DFT results

Compound & Symmetry & Case & Method & I Bader charge [e] & Iodine atomic volume V from Bader partitioning [Å³] \\
\hline
titanium monosilicide & No. 62 & iodine trapped by the silicon vacancy, I coordinated by 7 Ti and 3 Si & DFT-r2SCAN & -1.03 & 24.0 \\